DFT results

| formula | space group | case | method | average distance from each atom to its closest neighbor [Å] | slab thickness between the outermost nuclei [Å] | minimum interatomic distance [Å] |
|---|---|---|---|---|---|---|
| PtPdSi2 | Pmc21 | (010) surface, 6.0 Å film | DFT-r2SCAN | 2.373 | 4.665 | 2.345 |